DFT results

β-Si3N4(0001) slab terminated by 6.0 NH2 and 6.0 NH per square nanometer of surface, surface N atom (bonded to 2 H and Si, and to Hf of the adsorbate; donating an H bond to N; 0.1 Å below the adsorbate-free surface's top heavy atom; one of 3 alike) beside the adsorbed product of the step Hf-N-H* + TaCl5 → Hf-N-TaCl4* + HCl (earlier: HfCl4 binds at N-H and loses Cl as HCl, then NH3 replaces the grafted group's Cl with NH2, releasing HCl (three times)), adsorbed at a surface density of 0.67 × 10¹⁴ per cm²
functional: r2SCAN ΔSCF on r2SCAN+rVV10 geometries
remark: its lab check passed, but had no case like this; the product may have lower forms
N 1s core-electron binding energy (CEBE) from the adsorbate-free substrate's vacuum level on a scale anchored to one measured line: 402.16 eV
XPS chemical shift of N 1s from the substrate component: 1.74 eV
initial-state contribution to the substrate-referenced nitrogen 1s binding-energy shift: 1.24 eV
ΔBE_final(N 1s) vs. substrate peak: 0.50 eV

InGaZnO4 (amorphous, low density, 4.75 g/cm³), O atom (bonded to 1 In and 3 Zn; 3.71 Å from the defect) at interstitial H (charge +1; as a hydroxyl; nearest metals In at 2.6 Å, In at 2.6 Å, Zn at 2.8 Å, In at 2.8 Å and Zn at 3.0 Å)
functional: HSE06 on r2SCAN geometries
remark: such values missed their lab check; a learned potential made the glass
¹⁷O QCC (C_Q): 3.00 MHz